DFT-r2SCAN gives V_O near the orthorhombic HfO2(100)/amorphous SiO2 interface (site 1.8 Å deep in the orthorhombic HfO2 layer from interface 2, bound to 3 Hf atoms) (remark: one site in one model; not converged with the cell's size; the same calculation in HSE06 missed its lab check) an E_t − E_V (+2/+1, o-HfO2) of 3.16 eV, an E_t − E_V (+1/0, o-HfO2) of 3.29 eV and an E_t − E_V (0/-2, o-HfO2) of 4.26 eV.